Simulation summary

bismuth dioxide (Pnna, no. 52), F_O (2-fold site), 1-in-32 replacement; DFT-r2SCAN; lattice constant a: 5.809 angstrom; b lattice parameter: 12.12 angstrom; lattice constant c: 5.139 angstrom; average bond length at the dopant site (2 nearest neighbors): 2.263 angstrom; relative change in volume per atom: 1.291 %
Ta4WCr (P4/mmm, no. 123); DFT-r2SCAN; lattice constant a: 3.190 angstrom; lattice constant c: 9.764 angstrom
Sb6SeTe8 (P3m1, no. 156), I_Te (site 7 of 8), 1-in-32 replacement; r²SCAN+D3(BJ); lattice constant a: 4.271 angstrom; lattice constant c: 30.56 angstrom; average bond length at the dopant site (3 nearest neighbors): 3.198 angstrom; relative change in volume per atom: 0.512 %
Pt3Au (Cmmm, no. 65), Zn_Au, 1-in-8 replacement; DFT-r2SCAN; lattice constant a: 5.602 angstrom; b lattice parameter: 8.016 angstrom; lattice constant c: 2.796 angstrom; average bond length at the dopant site (12 nearest neighbors): 2.769 angstrom; relative change in volume per atom: -0.782 %
ordered Cd0.25Zn0.75O (P-43m, no. 215), F_O, 1-in-16 replacement; DFT-r2SCAN; lattice constant a: 4.716 angstrom; average bond length at the dopant site (4 nearest neighbors): 2.231 angstrom; relative change in volume per atom: 1.585 %
NaZr2VF11 (C2/m, no. 12), S_F (site 4 of 5), 1-in-22 replacement; DFT-r2SCAN; lattice constant a: 9.254 angstrom; b lattice parameter: 6.816 angstrom; lattice constant c: 7.530 angstrom; d_avg (doped site to nearest atom): 2.350 angstrom; relative change in volume per atom: -2.756 %
Sc5Ag4Tl (P4/mmm, no. 123); DFT-r2SCAN; lattice constant a: 3.442 angstrom; lattice constant c: 17.39 angstrom; mass per unit volume: 6.938 g cm⁻³; average nearest-neighbor distance: 2.976 angstrom; average distance from Tl to its 14 nearest neighbors: 3.273 angstrom
HfTiSe3Te (P21/m, no. 11), In_Ti, 1-in-4 replacement; r²SCAN+D3(BJ); lattice constant a: 6.527 angstrom; b lattice parameter: 3.753 angstrom; lattice constant c: 12.41 angstrom; average bond length at the dopant site (6 nearest neighbors): 2.726 angstrom; relative change in volume per atom: 1.609 %
Ti2Co6B (Fm-3m), Pd substituting for Co, 1 in 24; DFT-r2SCAN (remark: doubtful); lattice constant a: 7.323 angstrom; d_avg (doped site to nearest atom): 2.033 angstrom; relative change in volume per atom: 1.357 %
Sc5Ge3 (P63/mcm, no. 193), Na_Ge, 1-in-12 replacement; DFT-r2SCAN; lattice constant a: 7.995 angstrom; lattice constant c: 5.900 angstrom; average bond length at the dopant site (11 nearest neighbors): 3.083 angstrom; relative change in volume per atom: 1.825 %
Ti4Ru2NiAl9 (P4mm); DFT-r2SCAN; lattice constant a: 3.899 angstrom; lattice constant c: 15.52 angstrom
SrBi2HfO6 (R3, no. 146); DFT-HSE06; lattice constant a: 6.003 angstrom; lattice constant c: 15.23 angstrom
FrHO (Cmc21, no. 36), S_O, S doping level: 12.5%; DFT-HSE06; lattice constant a: 4.614 angstrom; b lattice parameter: 12.11 angstrom; lattice constant c: 4.778 angstrom; d_avg (doped site to nearest atom): 2.192 angstrom; relative change in volume per atom: 5.876 %
Mn2FeGaC (P2/m, no. 10), B_C, 1-in-6 replacement; DFT-r2SCAN; lattice constant a: 3.749 angstrom; b lattice parameter: 4.019 angstrom; lattice constant c: 4.018 angstrom; average bond length at the dopant site (6 nearest neighbors): 1.996 angstrom; relative change in volume per atom: 0.736 %
Cd3Hg2Se5 (Imm2), Cl substituting for Se (site 1 of 3), 4% Cl; DFT-r2SCAN; lattice constant a: 4.377 angstrom; b lattice parameter: 21.79 angstrom; lattice constant c: 6.170 angstrom; average bond length at the dopant site (4 nearest neighbors): 2.946 angstrom; relative change in volume per atom: 1.050 %
NaY2AgSe4 (P2/m, no. 10); DFT-r2SCAN; lattice constant a: 7.146 angstrom; b lattice parameter: 4.132 angstrom; lattice constant c: 7.149 angstrom